In-Ga-Zn oxide (amorphous, 1:1:2 metal atomic ratio), metal with a share of the trapped electrons at an O vacancy (charge 0) / LAK on r2SCAN geometries (remark: such values missed their lab check; a learned potential made the glass; some sites include a lasting rearrangement of the glass) / ⁷¹Ga nuclear quadrupole coupling constant C_Q (mean absolute value, 22 sites with Ga in that position): 19.5 MHz / ⁷¹Ga nuclear quadrupole coupling constant C_Q (smallest absolute value, 22 sites with Ga in that position): 7.6 MHz / maximum absolute ⁷¹Ga quadrupolar coupling constant C_Q among 22 sites where that atom is Ga: 54.3 MHz / ⁷¹Ga NMR C_Q magnitude spread (1σ, 22 sites where that atom is Ga): 9.8 MHz
a-InGaO (In:Ga = 2:1), metal with a share of the trapped electrons at an O vacancy holding one H (charge -1; with two electrons trapped on metals) / DFT (r2SCAN) (remark: such values missed their lab check; a learned potential made the glass; most sites may ionize in a larger cell; some sites aren't minima in HSE06; some sites include a lasting rearrangement of the glass; most sites are probably less stable than at charge +1) / ⁷¹Ga nuclear quadrupole coupling constant C_Q (mean absolute value, 16 sites with Ga in that position): 17.4 MHz / ⁷¹Ga nuclear quadrupole coupling constant C_Q (smallest absolute value, 16 sites with Ga in that position): 8.4 MHz / maximum absolute ⁷¹Ga quadrupolar coupling constant C_Q among 16 sites where that atom is Ga: 29.9 MHz / ⁷¹Ga NMR C_Q magnitude spread (1σ, 16 sites where that atom is Ga): 5.6 MHz / mean absolute ⁷¹Ga quadrupolar coupling constant C_Q for the 11 GaO_3 sites: 18.2 MHz / mean absolute ⁷¹Ga quadrupolar coupling constant C_Q for the 4 GaO_4 sites: 16.6 MHz
amorphous InGaZnO4 (cooled at 270 K/ps), metal with a share of the trapped electrons at an O vacancy holding one H (charge -1; with two electrons trapped on metals) / HSE06 on r2SCAN geometries (remark: such values missed their lab check; a learned potential made the glass; most sites may ionize in a larger cell; some sites include a lasting rearrangement of the glass; most sites are probably less stable than at charge +1) / ⁷¹Ga nuclear quadrupole coupling constant C_Q (mean absolute value, 7 sites with Ga in that position): 18.3 MHz / ⁷¹Ga nuclear quadrupole coupling constant C_Q (smallest absolute value, 7 sites with Ga in that position): 6.6 MHz / maximum absolute ⁷¹Ga quadrupolar coupling constant C_Q among 7 sites where that atom is Ga: 25.0 MHz / ⁷¹Ga NMR C_Q magnitude spread (1σ, 7 sites where that atom is Ga): 5.8 MHz